Computed values

| Compound | Space group | System | Functional | Midgap formation energy [eV] |
|---|---|---|---|---|
| In<sub>3</sub>AsP<sub>2</sub> | No. 9 | Si<sub>P</sub> defect, at (0.38, 0.25, 0.63) on Wyckoff site 4a, growth optimized to form this defect | r²SCAN+rVV10 with HSE06 band edges | 0.91 |